Simulation summary

A Zn atom (bonded to 4 O; 3.88 Å from the defect) at interstitial H (charge -1; as a hydroxyl; nearest metals In at 2.5 Å, In at 2.7 Å, Zn at 2.8 Å, In at 2.8 Å and In at 3.1 Å) in underdense amorphous InGaZnO4 of density 5.24 g/cm³ was studied in r2SCAN (remark: not checked against measurements; a learned potential made the glass; metals trap two of the electrons, and in HSE06 such forms are almost never as stable as charge +1; includes a lasting rearrangement of the glass; without the cell's charged background, about 0.2 eV higher per unit of positive charge; with the core hole its sign may differ), where its Zn 1s binding energy shift in the initial-state approximation, relative to the Zn mean in the pristine film equals 0.47 eV and its initial-state chemical shift of the Zn 1s XPS binding energy from the same atom's defect-free value equals -0.04 eV.